LDA gives HgSnS2 (P4/mmm) a DOS within ~0.4 eV of EF of 0.245 states/eV per atom.